Calculated properties

| formula | case | functional | paramagnetic Curie temperature θ_p by energy-mapping analysis with HSE06 [K] | experimental value |
|---|---|---|---|---|
| spinel Ni2GeO4 | transition: Néel | HSE06 fit to orders | 13 | Curie-Weiss temperature 0 K |